Simulation summary

Within PBEsol, PtTe₂ (space group Pa3̄) is found to have a vL (polycrystal) of 3.746 km/s, a shear sound speed (polycrystalline) of 1.687 km/s and a ΘD (elastic) of 196.7 K. Ni₄AlSb (space group F4̄3m) was studied in PBEsol, where its vL (polycrystal) equals 5.347 km/s, its shear sound speed (polycrystalline) equals 2.522 km/s and its ΘD (elastic) equals 362.1 K. Within rigid-ion Morse (force field), Ca3GeO5 (space group P-43m) is found to have a vL (polycrystal) of 5.990 km/s, a shear sound speed (polycrystalline) of 2.521 km/s and a ΘD (elastic) of 345.4 K. Pb₂RaBaF₈ (space group P4/mmm) was studied in PBEsol, where its vL (polycrystal) equals 3.767 km/s, its shear sound speed (polycrystalline) equals 1.846 km/s and its ΘD (elastic) equals 232.9 K. Within optPBE-vdW, CuPd₂Fe (space group P4/mmm) is found to have a vL (polycrystal) of 4.742 km/s, a shear sound speed (polycrystalline) of 2.314 km/s and a ΘD (elastic) of 321.4 K. Au₇PdCu (space group P312) was studied in PBEsol, where its vL (polycrystal) equals 3.494 km/s, its shear sound speed (polycrystalline) equals 1.290 km/s and its ΘD (elastic) equals 172.3 K. Bi₃Ni₄In₄Sb (space group P4̄3m) was studied in PBEsol, where its vL (polycrystal) equals 3.582 km/s, its shear sound speed (polycrystalline) equals 1.694 km/s and its ΘD (elastic) equals 205.9 K. Pb₂ZnBeSbPAs₂ (space group P1) was studied in PBEsol, where its vL (polycrystal) equals 3.764 km/s, its shear sound speed (polycrystalline) equals 2.052 km/s and its ΘD (elastic) equals 232.3 K. WMoNb₃ (space group Cmcm) was studied in PBEsol, where its vL (polycrystal) equals 5.393 km/s, its shear sound speed (polycrystalline) equals 2.569 km/s and its ΘD (elastic) equals 337.3 K. Zn2SnSiSbP3 (space group P1) was studied in PBEsol, where its vL (polycrystal) equals 5.221 km/s, its shear sound speed (polycrystalline) equals 2.950 km/s and its ΘD (elastic) equals 346.9 K. Within PET-OMat-S (machine-learned potential), Mg₃PCl₃ (space group Pm3̄m) is found to have a vL (polycrystal) of 6.486 km/s, a shear sound speed (polycrystalline) of 3.844 km/s and a ΘD (elastic) of 462.7 K. InIr₂Ta (space group I4/mmm) was studied in PBEsol, where its vL (polycrystal) equals 4.722 km/s, its shear sound speed (polycrystalline) equals 2.396 km/s and its ΘD (elastic) equals 317.4 K.